Simulation summary

[HSE12] (110)-oriented Cu2 Ge1 Hg1 Se2 Te2 surface (Fmm2), slab thickness = 14.9 Å (remark: doubtful): calculated min. direct gap = 0.759 eV
[DFT (PBEsol)] Au6 Hg1 In1 Mg4 (P2/m): bulk modulus K = 99 GPa
[MACE-MPA-0 (machine-learned potential)] (10-11)-oriented In1 O1 Sc1 surface (R-3m), slab thickness = 8.9 Å: surface energy σ = 0.6 J/m2
[r2SCAN meta-GGA] Ge1 Pd4 Sn1 Zn2 (P4/mmm), neutral Vac(Zn) (8-fold site), 32-atom simulation cell: average nearest-neighbor outward relaxation at the defect site = 0.000 angstrom, largest displacement of a host atom = 0.056 angstrom
[DFT (PBEsol)] Ag1 La3 Se7 Si1 (P6_3), S(Se) (site 1 of 3), substituted fraction x = 1/28: substitutional energy = -0.3 eV
[DFT (PBEsol)] Ag1 S2 Y1 (P-42_1m), neutral Vac(S), 32-atom simulation cell, with respect to the elemental phases: formation energy = 3.1 eV
[AM05] Ca1 Mg2 Pd9 (P4/mmm), Au(Pd) (site 3 of 4), substituted fraction x = 1/18 (remark: doubtful: it includes the strain energy of another functional's geometry): substitutional energy = -0.2 eV
[DFT (PBEsol)] Fe1 Ni6 Rh1 (P4/mmm), Mn(Fe), substituted fraction x = 1/4: mean density of states in a window of roughly ±0.4 eV centred on EF = 1.304 states/eV per atom, near-EF spin polarization = -42.37 %, total spin magnetic moment of the cell = 30.98 μB, highest spin magnetic moment among all atomic sites = 3.283 μB